Q: What does LC-ωPBE-D3(BJ)/SMD//B3LYP-D4 give for the aqueous-phase reaction of HCl with GeH2(GeH3)–OH (germanium cluster model) that breaks the Ge–O bond (3 further explicit waters, etchant at 1 mol/L, its parts already together, associative path) (remark: this method missed its lab check; the change with temperature is unreliable)?
A: The log₁₀(k_TST/s⁻¹) per bond (80 °C, [preassociated etchant] = 1 M) is 8.0.

Q: What does ωB97M-V//r²SCAN+rVV10 give for the reaction OH* + CF3COOH → O2CCF3* + H2O on SiOCH model surface of methylated a-SiO2 (2.8 Si-CH3/nm², 1.4 OH/nm²) (1.45 nm² cell) (remark: r2SCAN+rVV10 missed its lab check on barriers; one patch of a glass that a learned potential made; the slab may have a lower form)?
A: The energy barrier with respect to the adsorbed state is 0.97 eV and the energy of the transition state with respect to the separated reactants is 0.18 eV.

Task: estimate the HSE06 on r²SCAN+rVV10 geometries result for a free-standing (110) slab of tetragonal (P42/nmc) HfO2 with 4 cation layers (indexed on a 3.6 × 3.6 × 5.2 Å cell, with 2 H2O taken up on each face per 26 Å² cell) (remark: the same calculation in r2SCAN+rVV10 missed its lab check).
Answer: surface energy σ (mean of both faces, relative to the crystal and free H2O at 0 K) -0.14 J m⁻²

Task: estimate the GGA-PBEsol result for Zn at the coincidence interface of Cu(111) with Ta-terminated WC-type TaN(0001) (one solute atom per 0.66 nm², matched at 4:3 surface cells, rotated by 30°, TaN strained by -0.6% and -0.6%) (remark: not checked against measurements; an idealized interface, with no sites tried inside the TaN).
Answer: segregation energy at the most stable site, relative to a substitutional site in bulk Cu (negative = favorable segregation) -0.03 eV

Task: estimate the B3LYP-D4/C-PCM result for the first transition state in the aqueous cleavage of the Si-Si bond of Si(SiH3)(OH)2-SiH3 (a cluster model of silicon) by OH⁻ with N(CH3)4⁺ (3 further explicit waters, etchant at 1 mol/L, its parts already together, associative path; at this point: Si-O forms).
Answer: Si–Si(leaving group) distance 2.337 Å, imaginary-mode frequency νi (magnitude) 99 cm^-1, interatomic distance r(Si-O) for the developing bond 2.393 Å and angle between the forming bond and the leaving-group bond 75 degrees

Task: estimate the HSE06 on r²SCAN geometries result for an In atom (with a share of the trapped electrons; neighbours O at 2.13, 2.21, 2.27 and 2.27 Å; nearest metal In at 2.72 Å; 5.64 Å from the defect) at interstitial H (charge -1; as a hydroxyl; nearest metals In at 2.6 Å, In at 2.6 Å, In at 2.6 Å, In at 2.8 Å and In at 3.1 Å) in amorphous InGaO_x (In/Ga = 3/1) (remark: such values missed their lab check, which had only other elements; a learned potential made the glass; it may ionize in a larger cell; metals trap two of the electrons, and in HSE06 such forms are almost never as stable as charge +1; includes a lasting rearrangement of the glass).
Answer: ¹¹⁵In nuclear quadrupole coupling constant (C_Q) -304 MHz and asymmetry parameter η of the electric field gradient tensor 0.24

Q: What does LDA on r²SCAN+rVV10 geometries give for a free-standing (001) film of 6 cation layers cut from monoclinic (P21/c) HfO2 (2×1 cell, bare, doped with 2 La for Hf and 1 O vacancy per 53 Å² cell, dopants in the outermost cation layer) (remark: not checked against measurements; includes a lasting rearrangement of the host)?
A: The solution energy (hexagonal La2O3 consumed, monoclinic HfO2 formed) is -1.075 eV per La and the change in the vacuum level difference across the slab relative to the undoped slab (surface closer to the dopants minus surface farther away) is -1.75 eV.

Task: estimate the harmonic transition-state theory on r²SCAN+rVV10//rev-vdW-DF2 result for the loss of one H atom from adsorbed CH2CHCH2O to the Ru(0001) surface, leaving CH2CHCHO* and H* (remark: the same calculation in rev-vdW-DF2 missed its lab check on barriers).
Answer: log10(k1/s⁻¹), forward step, T = 200 °C 9.4, log10(k1/s⁻¹), forward step, T = 300 °C 10.1, log10(k1/s⁻¹), forward step, T = 400 °C 10.6 and log10 of the site-normalized backward rate constant in s⁻¹ at unit coverages, 300 °C 4.1

Task: estimate the HSE06 on r²SCAN geometries result for an O atom (bonded to 2 In and 1 Zn; 1.83 Å from the defect) at an O vacancy holding two H (charge +2; as one H on metal and a hydroxyl; the missing O was bonded to 3 In; nearest metals In at 2.1 Å, In at 2.1 Å, In at 2.3 Å, In at 3.4 Å and In at 3.6 Å) in amorphous In-Zn oxide (In:Zn = 5:1) (remark: such values missed their lab check; a learned potential made the glass; includes a lasting rearrangement of the glass).
Answer: ¹⁷O quadrupole coupling C_Q (eQV_zz/h) -4.65 MHz

Q: What does harmonic transition-state theory on r²SCAN+rVV10//rev-vdW-DF2 give for CHC* dissociation into CH* and C* on Ni(111) (remark: the same calculation in rev-vdW-DF2 missed its lab check on barriers)?
A: The log10(k1/s⁻¹), forward step, T = 200 °C is -2.8, the log10(k1/s⁻¹), forward step, T = 300 °C is -0.1, the log10(k1/s⁻¹), forward step, T = 400 °C is 1.8 and the log10 of the site-normalized backward rate constant in s⁻¹ at unit coverages, 300 °C is 5.8.

Task: estimate the PBEsol ΔSCF on r²SCAN+rVV10 geometries result for a Cl atom (in Cl2HSi; bonded to Si, and to Ti of the surface; one of 2 alike) of reacted SiHCl3 (split into Cl2HSi (on Ti) and Cl (on Ti)) on bare TiN (100) substrate (coverage 0.86 per nm²) (remark: not checked against measurements; other products may be lower).
Answer: Cl 2p3/2 core-level shift (CLS) from Cl bound to Si in gas-phase SiHCl3 after conversion to the vacuum scale by adding the adsorbate-free surface's work function -3.97 eV

Q: What does rev-vdW-DF2 give for Al(C2H5)F2 on the Al-terminated (100) surface of RuAl (remark: this method missed its lab check)?
A: The adsorption energy (negative values indicate binding) is -2.50 eV and the energy of formation from Al(s), CH4(g), HF(g) and H2(g) is -3.75 eV.